First-principles data

| crystal | symmetry | system | measured | theory | remark | result |
|---|---|---|---|---|---|---|
| NbS2 | - | sheet, two layers, turned 180°, S over S | - | PBE+D3(BJ) | - | unit cell dimension a 3.305 Å; mean nearest-neighbour distance 2.467 Å; thickness between the outermost atoms 9.529 Å; distance between the centres of the two layers 6.392 Å |
| In4Al2PNSb4 | P-4m2 | 1 + 1 superlattice | - | PBEsol | - | DOS within ~0.4 eV of EF 0.149 states/eV per atom |
| BiSbTe3 | - | nanosheet, two layers, turned 180°, Te over a deeper Te | - | HSE06 | doubtful | valence band maximum below the vacuum level 4.95 eV |
| Pb2HfZrO6 | P4mm | 1 + 1 superlattice | - | WC | doubtful: it includes the strain energy of another functional's geometry | enthalpy of formation -2.72 eV atom⁻¹ |
| tungsten disulphide | - | nanosheet, two layers, turned 180°, S over S | - | PBEsol0 | - | calculated VBM–CBM gap 2.89 eV |
| WSeTe | - | nanosheet, two layers, turned 180°, Te over Se | - | optB88-vdW | doubtful | valence band maximum below the vacuum level 5.56 eV |
| CuAuAgIn | P4/mmm | 2 + 2 superlattice | - | PET-MAD-S 1.6 (machine-learned potential) | - | mean atomic volume 16.9 Å³/atom |
| Hf2ZrCB2 | P3m1 | - | - | PET-OMat-S (machine-learned potential) | - | elastic stiffness coefficient c44 129.4 GPa; maximum phonon frequency at Γ (simulation cell) 561.0 cm-1 |
| YTlOSe | Pmm2 | - | - | MACE-MPA-0 (machine-learned potential) | - | enthalpy of formation -1.72 eV atom⁻¹ |
| IrPd | Pmmn | 2 + 2 superlattice | - | PBEsol | - | average distance between Ir and its 12 nearest neighbours 2.711 Å |
| tin monotelluride | R3m | - | SnTe (NaCl type, Fm-3m): density 6.43 g/cm³ | PBEsol | - | ρ 6.581 g/cc; mean nearest-neighbour distance 3.132 Å; unit cell dimension a 4.446 Å; c 10.89 Å; average distance between Sn and its 6 nearest neighbours 3.144 Å |
| IrCoSi2 | Pmc21 | - | - | r2SCAN | - | DOS within ~0.4 eV of EF 0.357 states/eV per atom |